Simulation summary

1. PtTe (P63/mmc): PET-OMat-S (machine-learned potential) formation energy -0.22 eV/atom
2. monoclinic Al2InGaTe2Se2 (C2): MACE-MPA-0 (machine-learned potential) formation energy -0.37 eV/atom